Simulation summary

| Formula | Symmetry | Case | Functional | Result | measured |
|---|---|---|---|---|---|
| Au2In2BiSb | P-4m2 | Sn substituting for In (site 1 of 2), 25% Sn | r2SCAN | density of states within about 0.4 eV of the Fermi level 0.402 states/eV per atom | - |
| MgRh2Si | Fm-3m, no. 225 | Si_Mg⁰, 32-atom host supercell | HISS | density of states within about 0.4 eV of the Fermi level 0.369 states/eV per atom | - |
| NbSi8W3 | P4/mmm, no. 123 | Sb_Si (site 4 of 4), 1 of 32 replaced | r2SCAN | density of states within about 0.4 eV of the Fermi level 0.179 states/eV per atom | - |
| Sc2YZn | P4mm, no. 99 | V_Sc⁰ (4-fold site), 32-atom host supercell | HSE06 | density of states within about 0.4 eV of the Fermi level 0.944 states/eV per atom | - |
| S2Ta | R-3m, no. 166 | Na_Ta, 1 of 8 replaced | HISS | density of states within about 0.4 eV of the Fermi level 0.264 states/eV per atom | - |
| FePt3 | P4/mmm | - | HSE06 | density of states within about 0.4 eV of the Fermi level 0.472 states/eV per atom; largest spin moment on one atom 3.898 μB | FePt3 (Cu3Au type, Pm-3m): ordered moment = 3.3 μB (for Fe, 0 K, saturation moment) |
| AuPt2Sc3 | P4/mmm, no. 123 | Au_Pt⁰, 24-atom host supercell | TM | density of states within about 0.4 eV of the Fermi level 0.672 states/eV per atom | - |
| Al5S8 | F-43m, no. 216 | - | PBEsol | density of states within about 0.4 eV of the Fermi level 0.402 states/eV per atom | - |